First-principles data

## free-standing 2H-WSe2 monolayer with an adsorbed Nb atom
rev-vdW-DF2 results
stable defect charge q (EF = midgap): 0.00 e